Simulation summary

compound & space group & case & method & remark & result \\
\hline
polar orthorhombic (Pca21) ZrO2 with Gd on 6.25% of the cation sites and compensating vacancies on 1.56% of the O sites & - & (001) film at +1% biaxial strain, one quasi-random Zr30Gd2O63 cell, uniform polarization reversal with the polar and spacer layers swapping roles & r2SCAN+rVV10 & this method missed its lab check; real films switch at far lower fields & intrinsic coercive field from the path's steepest slope (forward) 5.5 MV/cm; intrinsic coercive field from the path's steepest slope (backward) 5.9 MV/cm \\
gallium-doped silicon (Fd-3m) with a substitutional dopant concentration of 9.2×10²⁰ cm⁻³ (1.85 at.%) & - & periodic array of neutral dopants, at the undoped r2SCAN lattice, no spin-orbit coupling & LAK on r2SCAN geometries & the same calculation in HSE06 missed its lab check & optical effective mass (undoped host with as many holes in rigid bands) 0.387 m_e; unscreened plasma energy (undoped host with as many holes in rigid bands) 1.81 eV \\
two-atom system of uncharged Mg and Hf in free space & - & lowest electronic state found, relative to the separate atoms & scalar-relativistic ωB97M-V & not checked against measurements; lacks spin-orbit coupling, which matters here & interaction energy (1.5 Å apart) 16.48 eV; interaction energy (1.6 Å apart) 11.97 eV; interaction energy (1.8 Å apart) 6.759 eV; interaction energy (2 Å apart) 3.764 eV; interaction energy (2.2 Å apart) 1.848 eV; interaction energy (2.4 Å apart) 0.773 eV \\
4-atom In cluster on Ru(0001), with a full layer of H in fcc hollows & - & lowest form found, unreacted with the surface & RPBE & the same calculation in r2SCAN+rVV10 missed its lab check & binding energy per atom against isolated adatoms (positive if bound) -0.05 eV; energy to detach one atom as an isolated adatom -0.09 eV; binding energy per atom against free atoms (positive if bound) 1.85 eV; energy to split into adsorbed clusters of 2 and 2 atoms -0.05 eV \\
F-decorated O vacancy near the interface of amorphous HfO2 on amorphous SiO2 & - & 1.2 Å into the amorphous HfO2 from interface 1 & HSE & one site in one model; includes a wider rearrangement of the stack; not checked against measurements & binding energy (positive if bound) relative to interstitial F 4.7 Å into the amorphous HfO2 (Fermi level at the CBM of amorphous HfO2) -1.45 eV \\
TiN & Fm-3m & substitutional Al on the Ti site at the coherent (111) twin boundary with the mirror plane on the cation layer & PBEsol on r2SCAN geometries & not checked against measurements & segregation energy (on the site nearest the fault plane, negative if bound) 1.073 eV; segregation energy (on the lowest site near the fault, negative if bound) -0.110 eV \\
polar orthorhombic HfO2 whose cation sites are 6.25% Y and 3.12% Ce, with 1.56% of the O sites vacant to compensate & - & stress-free, one quasi-random Hf29Y2CeO63 cell, uniform polarization reversal with the polar and spacer layers swapping roles & GGA-PBEsol & not checked against measurements; another path to the same state is lower & switching barrier 88.9 meV per formula unit \\
monoclinic HfO2 & - & complex formed by a Ca-on-Hf substitution and a H interstitial defect (Ca_Hf–H_i), charge -1, C1 symmetry & RPBE at r2SCAN's lattice & - & bond length H-O (at the defect) 1.007 Å; distance H···O (to the nearest acceptor that the defect's H faces) 1.67 Å \\
a shorted capacitor of wurtzite AlN (0001) between IrAl(110) electrodes & - & 8 cation planes thick, CsCl-type IrAl strained to fit the film, abrupt single-domain model, polarized from bottom to top, with one N moved from the film's outermost layer into the electrode at the bottom interface, one per 83 Å², neutral cell, planes counted from the interface that the polarization points away from & r2SCAN+rVV10 & not checked against measurements; the electrode is strained by up to 5.8%; an electrode reconstructed & defect-induced band shift relative to the Fermi level in cation plane 1 -0.03 eV; defect-induced band shift relative to the Fermi level in cation plane 2 -0.04 eV; defect-induced band shift relative to the Fermi level in cation plane 3 -0.03 eV; defect-induced band shift relative to the Fermi level in cation plane 4 -0.02 eV; defect-induced band shift relative to the Fermi level in cation plane 5 -0.02 eV; defect-induced band shift relative to the Fermi level in cation plane 6 -0.01 eV \\
amorphous InGaZnO4 (cooled at 3 K/ps) & - & Ga atom (bonded to 5 O; 3.79 Å from the defect) at interstitial H (charge -1; as H on metal; nearest metals In at 1.7 Å, Zn at 2.5 Å, Ga at 2.7 Å, Ga at 2.7 Å and Ga at 3.6 Å) & LAK on r2SCAN geometries & such values missed their lab check; a learned potential made the glass; usually not the lowest form at this charge; includes a lasting rearrangement of the glass & quadrupole coupling C_Q of ⁷¹Ga -10.3 MHz \\
the gas-phase reaction AlH2(hfac) → AlH(hfac) + H & - & hfac: hexafluoroacetylacetonate & r2SCAN-D4//PBE0-D3(BJ) & not checked against measurements & reaction enthalpy at 298 K 261.2 kJ/mol \\
the aqueous equilibrium [NbO(OH)4(H2O)]⁻ + H2O2 ⇌ [NbO(O2)(OH)2(H2O)2]⁻ + H2O & - & ligand, in any protonation state: peroxide & ωB97M-V/SMD//B3LYP-D4 with no outer waters & not checked against measurements, and ωB97M-V/SMD's mean absolute error on binding constants is 8.1 log units & log10 of the equilibrium constant at 25 °C 5.6; standard Gibbs energy of reaction at 25 °C -32.2 kJ/mol \\